DFT results

GGA-PBE gives PdAu (R-3m) (remark: doubtful) a density of electronic states g(E) within roughly 0.2 eV on either side of the Fermi level of 0.638 states/eV per atom.

GGA-PBEsol gives Ta3Ti2C5 (C2/m) (+0.75% uniaxial strain along [010]) a density of electronic states g(E) within roughly 0.2 eV on either side of the Fermi level of 0.299 states/eV per atom, a strain energy E_s of 1.071 meV/atom and a uniaxial normal stress (compression negative) of 4.977 GPa.

GGA-PBEsol predicts that CuO (P42/mmc) (+3% biaxial strain in the (100) plane) has a density of electronic states g(E) within roughly 0.2 eV on either side of the Fermi level of 0.558 states/eV per atom, an average band velocity magnitude at E_F of 2.988 10⁵ m/s, a strain energy E_s of 16.57 meV/atom and a mean in-plane stress σ_∥ (positive = tensile) of 8.696 GPa.

GGA-PBE predicts that MgSnGe2Sb4 (Cm) has a density of electronic states g(E) within roughly 0.2 eV on either side of the Fermi level of 0.372 states/eV per atom.

GGA-PBEsol gives millerite (nickel monosulfide) (R3m) a density of electronic states g(E) within roughly 0.2 eV on either side of the Fermi level of 0.478 states/eV per atom.

GGA-PBE predicts that Si2GeC (Cm) has a density of electronic states g(E) within roughly 0.2 eV on either side of the Fermi level of 0.122 states/eV per atom.

GGA-PBE predicts that Ag4CuAl5 (P-6m2) (+3.38% shear strain between [11-20] and [0001]) has a density of electronic states g(E) within roughly 0.2 eV on either side of the Fermi level of 0.265 states/eV per atom.

GGA-PBEsol predicts that ordered ZrIn1.5Al1.5 (P-4m2) (+3% uniaxial strain along [001]) has a density of electronic states g(E) within roughly 0.2 eV on either side of the Fermi level of 0.528 states/eV per atom.

LDA gives ordered LiTa0.5Nb0.5Se3 (P4/m) a density of electronic states g(E) within roughly 0.2 eV on either side of the Fermi level of 0.267 states/eV per atom.

LDA (VWN) gives InCu3O2 (R-3m) (at 7.5 GPa) a density of electronic states g(E) within roughly 0.2 eV on either side of the Fermi level of 0.121 states/eV per atom.

r²SCAN predicts that TaZr2N3 (I4/mmm) (+4.5% uniaxial strain along [100]) has a density of electronic states g(E) within roughly 0.2 eV on either side of the Fermi level of 0.379 states/eV per atom and a uniaxial normal stress (compression negative) of 13.27 GPa.

PBE+D3(BJ) predicts that 1T-titanium diselenide (P-3m1) (+1% biaxial strain in the (0001) plane, other dimensions held) has a density of electronic states g(E) within roughly 0.2 eV on either side of the Fermi level of 0.307 states/eV per atom, an average band velocity magnitude at E_F of 3.962 10⁵ m/s, a strain energy E_s of 1.443 meV/atom and a mean in-plane stress σ_∥ (positive = tensile) of 1.375 GPa.

r²SCAN predicts that NbSiC2 (P3m1) has a density of electronic states g(E) within roughly 0.2 eV on either side of the Fermi level of 0.321 states/eV per atom.

r²SCAN gives Sr2In2AlPb (P3m1) (+3.6% uniaxial strain along [1-100]) a density of electronic states g(E) within roughly 0.2 eV on either side of the Fermi level of 0.494 states/eV per atom.

GGA-PBEsol gives BeSnCTe (R3m) a density of electronic states g(E) within roughly 0.2 eV on either side of the Fermi level of 0.546 states/eV per atom and an average band velocity magnitude at E_F of 7.240 10⁵ m/s.

LDA gives HfNb2CN2 (P3m1) (+1.5% biaxial strain in the (0001) plane) a density of electronic states g(E) within roughly 0.2 eV on either side of the Fermi level of 0.393 states/eV per atom, a strain energy E_s of 7.368 meV/atom and a mean in-plane stress σ_∥ (positive = tensile) of 7.705 GPa.

GGA-PBE predicts that Hf2NiCu (Amm2) (+1.6% biaxial strain in the (010) plane, other dimensions held) (remark: doubtful: the average over energy may be far from the value at the Fermi level itself, and can even change the other way) has a density of electronic states g(E) within roughly 0.2 eV on either side of the Fermi level of 0.994 states/eV per atom.

optB86b-vdW gives Ti2MoN3 (P-3m1) (at 10 GPa) a density of electronic states g(E) within roughly 0.2 eV on either side of the Fermi level of 0.488 states/eV per atom.

LDA predicts that PbRu2SnO6 (P4/mmm) (at 2 GPa) has a density of electronic states g(E) within roughly 0.2 eV on either side of the Fermi level of 0.945 states/eV per atom.

GGA-PBEsol gives AgCdN (P-6m2) a density of electronic states g(E) within roughly 0.2 eV on either side of the Fermi level of 0.082 states/eV per atom, a VRH shear modulus G of 21.35 GPa, a Young's modulus E in the Hill approximation of 59.50 GPa, a c11 of 112.4 GPa, a c12 of 91.07 GPa and a c13 of 48.11 GPa.

LDA predicts that ordered Ta0.5Nb0.5N (P3m1) has a density of electronic states g(E) within roughly 0.2 eV on either side of the Fermi level of 0.251 states/eV per atom and an average band velocity magnitude at E_F of 3.325 10⁵ m/s.

LDA predicts that NbVO4 (Cmmm) has a density of electronic states g(E) within roughly 0.2 eV on either side of the Fermi level of 0.621 states/eV per atom, a spin polarisation near the Fermi level of 83.65 % and a highest spin moment of any atom of 1.533 μ_B.

GGA-PBE gives Ta5NbN3 (Cm) (-1% biaxial strain in the (001) plane) a density of electronic states g(E) within roughly 0.2 eV on either side of the Fermi level of 0.360 states/eV per atom, a strain energy E_s of 3.935 meV/atom and a mean in-plane stress σ_∥ (positive = tensile) of -4.610 GPa.

RPBE predicts that L12 PdCu3 (Pm-3m) has a density of electronic states g(E) within roughly 0.2 eV on either side of the Fermi level of 0.373 states/eV per atom and an average band velocity magnitude at E_F of 7.132 10⁵ m/s.